DFT results

| Formula | Space group | Case | Theory | Remark | Result |
|---|---|---|---|---|---|
| PdSi | Pnma | exchange of a host Si atom with a neighboring Si vacancy, migration path of 2.76 Å, initial-to-final site vector (-0.35, -0.5, -0.14) in crystal coordinates | PBEsol + a wind-force scattering model | the same calculation in r2SCAN missed its lab check; its sign is often wrong in transition metals | electron-wind coefficient K, the wind's effective charge times the resistivity (negative if pushed along the electron flow) (current along the jump) -114 μΩ cm |
| bare (110) face of tungsten | - | reaction MoOF4 → MoOF3* + F* at a full inhibitor layer of acetic acid (bound by AcOH → C2H3O2* + ½ H2; 7.4 per nm²), cell footprint 1.48 nm², gas pressure set to 10 Pa | transition-state theory on optB88-vdW//r2SCAN+rVV10 | not checked against measurements; an unconfirmed saddle; each molecule is taken to wait as the bound ion; its electronic state is in doubt; the inhibitors move aside, over an unknown barrier; the top may be a constrained point on the way into the layer; with estimated vibrations | log10 of the reverse rate constant in s⁻¹ (400 °C) 0.9 |
| Si | - | point defect W_Si, uncharged, 2 unpaired e⁻ | r2SCAN | - | distance from W to Si (the 4 nearest Si) 2.44 Å; stretching force constant between W and Si (the 4 nearest Si) 10.3 eV/Å² |
| zinc-blende SiGe | - | V_Si-P_Ge, an ordered alloy, charge -1, spin 1, about C3v symmetry, nucleus: Si with 4 Ge at 2.40 Å, 6.17 Å from the atom with the most spin, mean of 3 alike | DD-PBE0 on HSE06 geometries | the ground state is unsure; the isotropic part lacks core polarization | isotropic ²⁹Si hyperfine coupling a -4.85 MHz; axial ²⁹Si hyperfine coupling b (A∥ = a + 2b) -0.67 MHz |
| amorphous SiO2 with 4.1 OH per nm² | - | reaction O-H* + SiMe2(NMe2)2 → O-SiMe2(NMe2)* + HNMe2 (first ligand exchange), 1.45 nm² cell | r2SCAN+rVV10 | not checked against measurements; one patch of a glass that a learned potential made | adsorption energy before reaction (negative if bound) -1.30 eV; reaction energy (from the separated reactants to the separated products, at the best site found) -1.47 eV |
| amorphous InGaO_x (In/Ga = 1/2) | - | In atom (neighbours O at 2.08, 2.10, 2.13 and 2.20 Å; nearest metal Ga at 3.16 Å; 2.15 Å from the defect) at an O vacancy (charge +1; the missing O was bonded to 1 In and 2 Ga; nearest metals Ga at 1.7 Å, In at 2.1 Å, Ga at 2.5 Å, In at 3.1 Å and Ga at 3.6 Å) | r2SCAN | not checked against measurements; a learned potential made the glass; this method's Ga and In couplings were 30 to 70% too small in two measured radicals; the isotropic part lacks core polarization; this form is never the stable one in HSE06 | isotropic ¹¹⁵In hyperfine coupling 1382 MHz; principal ¹¹⁵In hyperfine value (smallest in size) 1330 MHz; principal ¹¹⁵In hyperfine value (middle in size) 1331 MHz; principal ¹¹⁵In hyperfine value (largest in size) 1485 MHz |
| slab model of the orthorhombic Pbcn HfO2 (100) surface (free-standing, 6 cation layers) | - | pristine surface, indexed using lattice parameters 4.9, 5.7 and 5.2 Å | r2SCAN+rVV10 | this method missed its lab check | change from the bulk in the spacing between cation layers 1 and 2 (counted from the surface, mean of both faces) -0.7 %; change from the bulk in the spacing between cation layers 2 and 3 (counted from the surface, mean of both faces) 0.2 %; change from the bulk in the spacing between cation layers 3 and 4 (counted from the surface, mean of both faces) -0.1 % |
| InGaZnO4 in the amorphous phase | - | O atom (bonded to 1 In, 1 Ga and 1 Zn at 1.83 to 2.04 Å), defect-free, melt-quenched sample 3 | LAK on r2SCAN geometries | such values missed their lab check; a learned potential made the glass | quadrupole coupling C_Q of ¹⁷O 4.28 MHz |
| bare W(110) versus methylated amorphous SiO2 (a model of SiOCH), with 2.8 Si-CH3 and 1.4 OH per nm² | - | initial uptake of pentakis(dimethylamido)tantalum after the inhibitor acetylacetone (enol) (100 Pa; a layer with a one-molecule gap in each cell wherever it stays), precursor at 10 Pa | transition-state theory on optB88-vdW//r2SCAN+rVV10 (no better than guessing on published processes) | r2SCAN+rVV10 missed its lab check on sticking probabilities; first steps on ideal surfaces, not a film's selectivity; one patch of a glass that a learned potential made; the limits are for a further step that takes 1 s or no time; the slab may have a lower form; this approach missed its lab check on selectivity; uptake on W(110) is rough | lower limit of log10 of the uptake rate on W(110) over that on SiOCH (350 °C) -13.7; upper limit of log10 of the uptake rate on W(110) over that on SiOCH (350 °C) -12.2 |
| β-Si3N4 | P63/m | interstitial O, neutral, 1e20 defects/cm³ | HSE06 (partly with r2SCAN force constants) + T-matrix and Boltzmann transport | the same calculation in r2SCAN missed its lab check; this method makes the pure crystal's conductivity far too high | mean phonon-defect scattering rate (2 THz) 0.15 ns⁻¹; mean phonon-defect scattering rate (3 THz) 2.3 ns⁻¹; mean phonon-defect scattering rate (4 THz) 3.5 ns⁻¹; mean phonon-defect scattering rate (6 THz) 84 ns⁻¹; mean phonon-defect scattering rate (8 THz) 77 ns⁻¹; mean phonon-defect scattering rate (12 THz) 75 ns⁻¹ |
| two-atom system of uncharged Cd and Xe in free space | - | zero of energy at infinitely separated atoms, lowest electronic state obtained | scalar-relativistic CCSD(T) | not checked against measurements | interaction energy (0.9 Å apart) 475.9 eV; interaction energy (1 Å apart) 302.7 eV; interaction energy (1.1 Å apart) 194.4 eV; interaction energy (1.2 Å apart) 127.2 eV; interaction energy (1.3 Å apart) 85.01 eV; interaction energy (1.4 Å apart) 57.98 eV |
| elementary step Ti(NH2)Cl* → Ti(NH2)* + Cl* at the N/Ti-terminated (100) surface of TiN | - | - | RPBE//rev-vdW-DF2 | - | activation barrier from the adsorbed reactant 1.59 eV |
| gaseous GaFCl⁺ | - | singlet, cation of: chlorofluorogallium | ωB97X-D3(BJ) | - | Ga-F distance 1.671 Å; Ga-Cl distance 2.011 Å; Cl-Ga-F angle 180 degrees |
| hydroxylated wurtzite ZnO(0001) (5.6 bridging OH nm⁻²) | - | reaction O-ZnEt* + O3 → O-Zn(CH2CH2-OOOH)* (oxidant's insertion; following O-H* + ZnEt2 → O-ZnEt* + C2H6; the grafted Zn is bonded to one O and one OH of the surface), 1.08 nm² simulation cell | rev-vdW-DF2//r2SCAN+rVV10 | not checked against measurements; the polar slab has an unscreened field | reaction energy (from the separated reactants to the product) -2.06 eV; reaction energy (from the separated reactants to the product, at the best site found) -2.56 eV |
| cubic perovskite BaNbO3 | Pm-3m | r2SCAN structure | PBEsol | - | product ρλ of resistivity and mean free path (constant mean free path) 15.3 ×10⁻¹⁶ Ω m² |
| Ga vacancy with added H near the interface of amorphous HfO2 on amorphous InGa3Zn2O8 | - | 3.0 Å deep in a-InGa3Zn2O8, measured from interface 1 | TASK | one site in one model; one charge is only metastable; the passivant doesn't stay bonded at the defect; the defect moves or rebonds away from this site; includes a wider rearrangement of the stack; its depth differs with its charge; the same calculation in HSE06 missed its lab check | transition level above valence band of amorphous InGa3Zn2O8 (+2/+1) -1.10 eV |
| bilayer HfS2 in antiparallel alignment as it slides from the AbC AcB to the AbC BaC configuration | - | -4% in-plane biaxial strain, sites labeled bottom to top, uppercase for anions and lowercase for cations | LDA | not checked against measurements | 2D elastic constant C11 of one layer 109.2 N/m; 2D elastic constant C12 of one layer 26.7 N/m |
| BaSn5 | P6/mmm | crystal structure from r2SCAN | PBEsol + Boltzmann transport with a constant relaxation time | the same calculation in r2SCAN missed its lab check on Hall coefficients for a constant mean free path; so anisotropic that a polycrystal's value can lie far from the mean | ordinary weak-field Hall coefficient at 295 K (negative if electron-like) (field along a) 1.70 ×10⁻¹⁰ m³/C; ordinary weak-field Hall coefficient at 295 K (negative if electron-like) (field along c) -0.760 ×10⁻¹⁰ m³/C; ordinary weak-field Hall coefficient at 295 K (negative if electron-like) (averaged over directions) 0.880 ×10⁻¹⁰ m³/C |
| isolated slab with 5 metal-atom layers built from bulk ferroelectric Pca21 Hf0.5Zr0.5O2 in the (111) orientation | - | Ps along c, interleaved Hf and Zr atomic layers, nothing adsorbed | PBEsol on r2SCAN+rVV10 geometries | not checked against measurements; includes the effect of the field from its faces' net charge | excess energy per surface area (mean of both faces, relative to the crystal) 1.350 J/m²; energy relative to the bulk monoclinic (P21/c) phase 437.7 meV per cation |
| amorphous InGaZnO_x (In/Ga/Zn molar ratio 1/2/1) | - | O atom (neighbours Ga at 1.94 Å (which has 5 O), Zn at 2.05 Å (4 O), Zn at 2.15 Å (4 O), In at 2.34 Å (6 O); 2.47 Å from the defect) at interstitial H (charge 0; as H on metal; nearest metals Zn at 1.7 Å, Ga at 2.5 Å, Ga at 2.8 Å, Ga at 2.9 Å and In at 2.9 Å) | LAK on r2SCAN geometries | a learned potential made the glass; this form is never the stable one in HSE06 | net s spin on the atom (in its PAW sphere) 0.004 electrons; net p spin on the atom (in its PAW sphere) 0.107 electrons |
| NiAl | Pm-3m | O migration by the interstitial mechanism, under 1 bar of O2, as if the solution stayed dilute and no compound formed | RPBE + harmonic transition-state theory on rescaled r2SCAN geometries and vibrations | not checked against measurements; rough, as the barrier is comparable to kT | log10 of the permeability in atoms/(m s) (800 °C) 18.3 |
| Ni5Al3 | Cmmm | Al on Ni's site paired with interstitial Ni, lowest such form found, with the a axis shorter than b | r2SCAN | - | relaxation volume (128-site supercell) 22.8 Å³ |
| amorphous InGaZnO_x (In/Ga/Zn molar ratio 1/1/4) | - | Zn atom (bonded to 4 O; 2.33 Å from the defect) at interstitial H (charge -1; as a hydroxyl; nearest metals Zn at 2.2 Å, Zn at 2.3 Å, In at 2.5 Å, Zn at 2.7 Å and Zn at 2.9 Å) | r2SCAN | such values missed their lab check; a learned potential made the glass; metals trap two of the electrons, and in HSE06 such forms are almost never as stable as charge +1; includes a lasting rearrangement of the glass | quadrupole coupling C_Q of ⁶⁷Zn 25.1 MHz; field-gradient asymmetry η 0.53 |
| vacuum-separated ZrO2 (001) slab containing 6 cation layers and constructed from the monoclinic structure (space group P21/c) | - | H2O coverage of 1 per 27 Å² on each side | r2SCAN+rVV10 | not checked against measurements; sensitive to the arrangement of H; the k-mesh can miss a band edge | electron affinity (from the bulk band edge, mean of both faces) 2.92 eV |
| gas-phase dissociative electron attachment e⁻ + Nb(NtBu)Cl2 → Nb(NtBu)Cl + Cl⁻ | - | - | r2SCAN-D4//ωB97X-D3(BJ) | not checked against measurements | thermochemical threshold energy at 0 K 1.41 eV |
| decomposition SiF2I2* → SiFI2* + F* over Si-terminated PtSi(011), indexed with b < a < c | - | - | harmonic transition-state theory on rev-vdW-DF2 | this method missed its lab check on barriers; a lower path, on which other bonds change too, may exist; further bonds break past the saddle | log10 of the forward rate constant in s⁻¹ (200 °C) 6.3; log10 of the forward rate constant in s⁻¹ (300 °C) 7.5; log10 of the forward rate constant in s⁻¹ (400 °C) 8.3; log10 of the backward rate constant in s⁻¹ (300 °C, per site at unit coverages) -4.1; log10 of the reaction probability per collision from the gas (300 °C) -5.8 |
| first transition state in the aqueous cleavage of the Si-H bond of SiH(SiH3)2-H (a cluster model of silicon) by OH⁻ with N(CH3)4⁺ | - | 3 further explicit waters, etchant at 1 mol/L, its parts already together, associative path; at this point: Si-O forms | B3LYP-D4/C-PCM | - | Si-H distance (bond to the leaving group) 1.542 Å; magnitude of the imaginary frequency 94 cm-1; Si-O distance (forming bond) 2.218 Å; angle between the forming bond and the bond to the leaving group 177 degrees |
| O vacancy with added 2 H near the interface of SiO2 on the polar faces of 4H-SiC | - | 0.9 Å into the a-SiO2 from interface 1, (0001) Si face of 4H-SiC in contact with SiO2 | HISS | one site in one model; the passivant doesn't stay bonded at the defect; the same calculation in HSE06 missed its lab check | transition level above valence band of 4H-SiC (+2/0) 1.34 eV |
| gas-phase dissociation OsMe⁻ → Os⁻ + CH3 | - | - | ωB97M-V//ωB97X-D3(BJ) | not checked against measurements; a ground state's spin is unsure | dissociation energy at 0 K 2.62 eV |
| gas-phase reaction Si2Cl6 → SiCl4 + SiCl2 | - | - | optB88-vdW//PBE0-D3(BJ) | not checked against measurements | reaction enthalpy at 298 K 128.9 kJ/mol |
| SiCl2Br⁺ + Br + 2e⁻ channel in electron ionization of gaseous SiCl2Br2 | - | - | PBE0-D3(BJ)//ωB97X-D3(BJ) | not checked against measurements | thermochemical threshold energy at 0 K 11.63 eV |
| the reaction C2H5* → CH3* + CH2* on Si/Ti-terminated Ti5Si3(0001) | - | - | rev-vdW-DF2 | not checked against measurements; the program warned about an electronic state | reaction energy (each species adsorbed separately) -0.59 eV |